Calculated properties

## Rh2PtCuAl8 (C222), Co substituting for Cu, 1 in 4
PET-OMat-S (machine-learned potential) results
substitution energy: -0.6 eV

## kesterite-type Cu2ZnGeTe4, Fe-for-Ge substitution, 1 in 4
DFT (r2SCAN) results
substitution energy: 0.3 eV

## As1 S2 Y3 (Immm)
DFT (r2SCAN) results
lattice constant a: 3.990 Å
lattice constant b: 5.633 Å
lattice constant c: 11.92 Å

## Br1 Cl3 Ge1 Rb2 (Fmm2)
GAM results
volume: 35 Å³/atom

## Al2 Ir1 Mg4 Pt1 (P-6m2), Ca-for-Mg substitution (next to 3 Al, 3 Ir, 4 Mg and 1 Pt), 1 in 16
DFT-PBEsol results
density of states within about 0.4 eV of the Fermi level: 0.433 states/eV per atom

## Cd1 S1 Se4 Zn4 (I-4m2)
hybrid DFT (HSE06) results
lattice constant a: 4.044 Å
lattice constant c: 28.80 Å
density: 5.090 g/cm³
mean distance to the nearest neighbour: 2.460 Å
shortest distance between two atoms: 2.390 Å

## CsUCuSe3 (Cmcm), neutral Se vacancy (4-fold site), 36-atom cell
DFT-PBEsol results
density of states within about 0.4 eV of the Fermi level: 1.088 states/eV per atom
spin polarisation near the Fermi level: 96.61 %
net spin moment of the cell: 14 μB
largest spin moment on one atom: 2.207 μB

## O5 Ti4 (I4/m)
WC results
density of states within about 0.4 eV of the Fermi level: 0.487 states/eV per atom

## LaCoPdSb2 (P4/nmm), (110) surface, 9.0 Å film
HSE12s results
remark: doubtful: it includes the strain energy of another functional's geometry
surface energy: 1.0 J/m2

## Sc3SiSe (P21/m)
optB86b-vdW results
density of states within about 0.2 eV of the Fermi level: 1.053 states/eV per atom

## Ga2 Se1 Te2 (Cm), Bi-for-Te substitution, 1 in 14
hybrid DFT (HSE06) results
substitution energy: 1.7 eV

## CaY2Se4 (P2/m), Te substituting for Se (5-fold site), 1 in 16
DFT (r2SCAN) results
lattice constant a: 7.068 Å
lattice constant b: 4.158 Å
lattice constant c: 7.206 Å
mean distance from the doped site to its 5 nearest neighbours: 3.074 Å
change in volume per atom: 1.608 %

## Ba2 Ge1 O6 Zr1 (Fm-3m), neutral Zr vacancy, 40-atom cell, from the pure elements
DFT (r2SCAN) results
formation energy: 15.9 eV

## ilmenite CdSnO3 (R-3), In-for-Cd substitution, 1 in 8
MS1 results
remark: doubtful: it includes the strain energy of another functional's geometry
substitution energy: -0.4 eV

## As2 Cd1 Na4 (R-3m), neutral Na vacancy (10-fold site), 28-atom cell, from the pure elements
optPBE-vdW results
remark: doubtful: it includes the strain energy of another functional's geometry
formation energy: 1.7 eV

## cubic Laves phase YbNi2, neutral Ni vacancy, 24-atom cell
DFT-PBEsol results
mean outward shift of the defect site's first shell of neighbours: 0.045 Å
largest shift of a host atom: 0.068 Å

## N2 W1(11-20) slab (P6422), 6.8 Å film
r2SCAN+D3(BJ) results
work function: 5.2 eV

## As1 La1 Sb1 Y1 (R3m)
hybrid DFT (HSE06) results
density of states within about 0.4 eV of the Fermi level: 0.091 states/eV per atom

## Ga1 Ru2 Sc3 (P4/mmm)
DFT-PBEsol results
density of states within about 0.4 eV of the Fermi level: 0.493 states/eV per atom
shear modulus (Hill average): 60.35 GPa
Young's modulus (Hill average): 156.3 GPa
elastic constant C11: 224.3 GPa
elastic constant C12: 78.66 GPa
elastic constant C13: 90.77 GPa

## As4 Au4 S3 Se1 (P1)
HSE06+D3 results
volume: 22 Å³/atom

## scheelite SrWO4 (I41/a), (101) surface, 9.8 Å film
HISS results
calculated smallest direct gap: 6.842 eV

## LaInOSe2 (P4/nmm)
hybrid DFT (HSE06) results
calculated band gap: 1.9 eV

## B2 CoGa (Pm-3m), Ta substituting for Ga, 1 in 16
optB88-vdW results
density of states within about 0.4 eV of the Fermi level: 0.583 states/eV per atom
spin polarisation near the Fermi level: 15.91 %
net spin moment of the cell: 4.018 μB
largest spin moment on one atom: 0.318 μB

## Co2 Cu3 Zr3 (P31m), neutral C interstitial, 24-atom cell
rev-vdW-DF2 results
density of states within about 0.4 eV of the Fermi level: 0.733 states/eV per atom

## Al7 Ga5 (C2/m), neutral Al vacancy (next to 6 Al and 6 Ga), 36-atom cell
DFT-PBEsol results
density of states within about 0.4 eV of the Fermi level: 0.380 states/eV per atom

## Al1 Au2 Sr2 (Fdd2), neutral Al-on-Au antisite, 30-atom cell
DFT-PBEsol results
density of states within about 0.4 eV of the Fermi level: 0.582 states/eV per atom

## monoclinic LaTaO4, C-for-O substitution (site 3 of 4), 6.25% C
TASK results
net spin moment of the cell: 1.999 μB
largest spin moment on one atom: 0.772 μB

## Ba5 Hf4 S13 (I4/mmm), Rb-for-Ba substitution (site 2 of 3), 1 in 10
DFT (r2SCAN) results
remark: doubtful: the moment doesn't fit the electron count, so bands are partly filled on this k-mesh
net spin moment of the cell: 0.555 μB
largest spin moment on one atom: 0.058 μB

## post-perovskite MgGeO3 (Cmcm), Ni-for-Mg substitution, 1 in 6
r2SCAN+rVV10 results
net spin moment of the cell: 2 μB
largest spin moment on one atom: 1.637 μB

## Ta3VB4 (Cm)
DFT-PBEsol results
formation energy: -0.8 eV/atom

## KCrC4H4O10 (C2/m)
MGGAC results
largest spin moment on one atom: 2.869 μB

## Ru2 Si1 Ti1(1 1 0) slab (Fm-3m), 10.5 Å film
r2SCAN+SOC results
density of states within about 0.2 eV of the Fermi level: 0.387 states/eV per atom